Calculated properties

- interstitial H in amorphous In-Ga-Zn oxide (In:Ga:Zn = 1:4:1), 174-atom sample no. 2: HSE06 (relaxed in HSE06) (remark: a learned potential made the glass; not checked against measurements; the RPA puts such levels lower in energy) +1/-1 charge-state transition level measured downward from the CBM (each charge at its preferred site, non-hydride configurations excluded at -1) -0.52 eV, EC − ε(+1/-1) with each charge state at its lowest-energy site -0.12 eV
- nitrogen incorporated in place of oxygen in an amorphous Ga-Zn-O network (Ga-to-Zn ratio of 5 to 1), in place of an O atom that had three Ga nearest neighbors at 1.81, 1.87 and 1.96 Å: HSE06 (remark: a learned potential made the glass; not checked against measurements, and a related check on crystals missed; the RPA puts such levels lower in energy; one site in one model) E_CBM - E(+1/-1) 1.64 eV
- one F atom replacing one O atom in amorphous In-Ga-Zn oxide (In:Ga:Zn atomic ratio 2:2:1), oxygen position formerly bound to one gallium (1.79 Å) and two indium atoms (2.10, 2.12 Å): HSE06 (relaxed in HSE06) (remark: a learned potential made the glass; not checked against measurements; one site in one model) E_CBM - E(+1/-1) -0.57 eV
- interstitial O in a non-crystalline In-Ga-Zn mixed oxide (In:Ga:Zn = 1:3:6 by moles of metal), at a site where it rests at charge 0 as a peroxide ion, with O bonded to Ga at 1.92 Å, Zn at 2.02 Å, and O bonded to Zn at 2.05 Å, Zn at 2.06 Å, In at 2.65 Å: HSE06 (relaxed in HSE06) (remark: a learned potential made the glass; not checked against measurements, and a related check on crystals missed; one site in one model) E_CBM - E(0/-1) 0.88 eV, E_CBM - E(-1/-2) 1.44 eV, E(0/-2) - E_VBM 1.42 eV, E(0/-1) - E_VBM 1.70 eV, E(-1/-2) - E_VBM 1.14 eV
- Cl on O's site in amorphous In-Ga oxide (In:Ga = 1:1), at an O site originally bonded to Ga at 1.83 Å, In at 2.11 Å, In at 2.16 Å: DD-PBE0 (remark: a learned potential made the glass; not checked against measurements; one site in one model) E_CBM - E(+1/-1) -0.54 eV
- an interstitial O2 molecule in amorphous In-Ga-Zn oxide (In:Ga:Zn = 1:1:4), mean over sites beside voids: HISS (remark: a learned potential made the glass; not checked against measurements, and a related check on crystals missed) E_CBM - E(0/-2) 1.06 eV, E_CBM - E(0/-1) 1.31 eV, E_CBM - E(-1/-2) 0.80 eV
- Cl on O's site in amorphous In-Zn oxide (In:Zn = 1:1), at an O site originally bonded to In at 2.08 Å, In at 2.12 Å, In at 2.15 Å: DD-PBE0 (remark: a learned potential made the glass; not checked against measurements; one site in one model; may include the glass's own relaxation; includes a lasting rearrangement of the glass) E_CBM - E(+1/-1) -0.27 eV
- interstitial O in a non-crystalline In-Ga-Zn mixed oxide (In:Ga:Zn = 2:1:3 by moles of metal), at a site where it rests at charge 0 as a peroxide ion, with O bonded to Zn at 1.95 Å, Zn at 2.13 Å, In at 2.24 Å, and O bonded to Zn at 2.02 Å, Ga at 2.16 Å, Zn at 2.47 Å: HISS (remark: a learned potential made the glass; not checked against measurements, and a related check on crystals missed; one site in one model; includes a lasting rearrangement of the glass) E_CBM - E(0/-2) 0.93 eV, E(0/-2) - E_VBM 2.18 eV
- nitrogen incorporated in place of oxygen in an amorphous Ga-Zn-O network (Ga-to-Zn ratio of 2 to 1), O site, d(Ga–O) = 1.83, 1.94 Å and d(Zn–O) = 2.09 Å in the defect-free cell: HSE06 (relaxed in HSE06) (remark: a learned potential made the glass; not checked against measurements, and a related check on crystals missed; one site in one model) E_CBM - E(0/-1) 1.42 eV, E(0/-1) - E_VBM 1.91 eV
- interstitial O in a non-crystalline In-Ga-Zn mixed oxide (In:Ga:Zn = 1:3:2 by moles of metal), site relaxing to an O–O peroxide dimer in the 0 charge state, with neighbors Ga at 1.89 Å and In at 2.13 Å on one end, Ga at 1.93 Å and In at 2.55 Å on the other: HSE06 (relaxed in HSE06) (remark: a learned potential made the glass; not checked against measurements, and a related check on crystals missed; one site in one model) E_CBM - E(0/-1) 0.72 eV, E_CBM - E(-1/-2) 1.75 eV, E(0/-2) - E_VBM 1.55 eV, E(0/-1) - E_VBM 2.07 eV, E(-1/-2) - E_VBM 1.04 eV
- N occupying the oxygen site in a-InGaZnO4, oxygen site, original nearest neighbors: Ga 1.86 Å, Zn 1.97 Å, In 2.21 Å: HSE06 (remark: a learned potential made the glass; not checked against measurements, and a related check on crystals missed; the RPA puts such levels lower in energy; one site in one model) E_CBM - E(+1/-1) 0.70 eV
- O-vacancy defect in a-In-Ga-Zn-O of metal composition In:Ga:Zn = 2:1:1 (atomic), simulation cell of 171 atoms, sample ID 3: HISS (remark: a learned potential made the glass; not checked against measurements) EC − ε(+2/0) with each charge state at its lowest-energy site -0.04 eV
- an adatom of P on free-standing monolayer h-BN: HSE06 (remark: the conduction band edge is a weakly bound state; such values missed their lab check) E_CBM - E(+1/0) 4.93 eV, E_CBM - E(0/-1) 1.54 eV
- one N atom replacing one O atom in amorphous In-Ga-Zn oxide (In:Ga:Zn atomic ratio 3:1:2), O position, pre-defect bond distances (Å): 1.85 (Ga), 2.02 (Zn), 2.05 (Zn), 2.11 (In): HSE06 (relaxed in HSE06) (remark: a learned potential made the glass; not checked against measurements, and a related check on crystals missed; the RPA puts such levels lower in energy; one site in one model; includes a lasting rearrangement of the glass) E_CBM - E(+1/-1) 0.47 eV
- oxygen vacancy in amorphous Ga–Zn–O (Ga:Zn = 1:1), simulation cell of 162 atoms, sample ID 6: r2SCAN (remark: a learned potential made the glass; not checked against measurements; the RPA puts such levels lower in energy) EC − ε(+2/0) with each charge state at its lowest-energy site 0.05 eV
- nitrogen incorporated in place of oxygen in an amorphous Ga-Zn-O network (Ga-to-Zn ratio of 1 to 2), oxygen position formerly bound to one gallium (1.82 Å) and two zinc atoms (1.92, 1.99 Å): HSE06 (relaxed in HSE06) (remark: a learned potential made the glass; not checked against measurements, and a related check on crystals missed; one site in one model) E_CBM - E(+1/0) 1.87 eV, E_CBM - E(0/-1) 0.84 eV, E(+1/-1) - E_VBM 1.42 eV, E(+1/0) - E_VBM 0.90 eV, E(0/-1) - E_VBM 1.93 eV